First-principles data

InGaZnO₄ with an amorphous structure, O atom (bonded to 1 In, 1 Ga and 2 Zn; 2.86 Å from the defect) at interstitial H (charge -1; as a hydroxyl; nearest metals Ga at 2.5 Å, In at 2.6 Å, Zn at 2.8 Å, Zn at 2.9 Å and In at 3.1 Å) | LAK on r2SCAN geometries (remark: such values missed their lab check; a learned potential made the glass; it may ionize in a larger cell; metals trap two of the electrons, and in HSE06 such forms are almost never as stable as charge +1) | ¹⁷O quadrupole coupling C_Q (eQV_zz/h): -1.38 MHz
Ga₂O₃ with an amorphous structure, O atom (bonded to 3 Ga at 1.84 to 1.94 Å) (the lower in coupling of 2 such), quenched sample no. 4, free of defects | r2SCAN (remark: such values missed their lab check; a learned potential made the glass) | ¹⁷O quadrupole coupling C_Q (eQV_zz/h): 5.68 MHz | quadrupole asymmetry parameter η: 0.60